Computed values

r2SCAN ΔSCF on HSE06+D3(BJ) geometries predicts that an O atom (bonded to 1 O at 1.46 Å and 3 Hf at 2.21 to 2.38 Å; 1.5 Å from the defect's centre; 2.7 Å into the amorphous HfO2 from the interface) at an O dangling bond (backed by two Hf) (charge +1; 1.8 Å into the amorphous HfO2 from the interface) in a stack of a-HfO2-coated MoS2 monolayer (remark: atoms' shifts narrowly missed their lab check; one small model of the interface) has an O 1s binding energy shift relative to the average inside the defect-free amorphous HfO2 of 2.59 eV. r2SCAN+rVV10 gives TiO2 (anatase, 8 f.u.) with 1 of the Ti sites occupied by Ba and 1 of the O sites vacant (lowest-energy arrangement identified, zero stress, space group Cm (No. 8)) (remark: not checked against measurements; the anatase cell is probably only metastable; the anatase cell is partly reconstructed) an average Ti bond length of 1.905 angstrom, an effective coordination number of Ti of 5.1, an average Ba bond length of 2.708 angstrom and an effective coordination number of Ba of 6.9. r2SCAN+rVV10 gives the hydroxyl-covered (111) facet of bixbyite-structured In2O3 carrying 3.4 bridged OH groups per square nanometer, after taking up 1.1 HF per square nanometer (surface area of 1.78 nm² per cell) (remark: a rebuilt layer, which a real surface needn't reach) a q_O from Bader analysis before modification, averaged over surface O that will bond to 1 added H of -1.25 e, a mean net atomic charge (Bader) after modification, surface O with 1 added H neighbours of -1.26 e, a ⟨d(O–In)⟩ of the intact back bonds before modification for surface O bonded to 1 of the added H atoms of 2.168 angstrom and a ⟨d(O–In)⟩ of the intact back bonds after modification for surface O bonded to 1 of the added H atoms of 2.254 angstrom. HSE06 (partly with r2SCAN force constants) + T-matrix and Boltzmann transport predicts that a substitutional copper impurity at the carbon site (Cu_C) in 4H-silicon carbide (polytype 4H, site C(k), defect charge +3, Cu off-site after relaxation, defect density 1e20 cm^-3, scattering by free carriers excluded, direction-averaged) (remark: the same calculation in r2SCAN missed its lab check on dopants that give free carriers; the defect's scattering is probably a little low; may not be converged in the phonon mesh; from a small supercell, whose images affect the defect strongly) has a lattice thermal conductivity at 300 K with a boundary scattering length of 20 nm of 23.2 W/m·K, a lattice thermal conductivity at 300 K with a boundary scattering length of 100 nm of 46.1 W/m·K and a lattice thermal conductivity at 300 K with a boundary scattering length of 1000 nm of 73.3 W/m·K.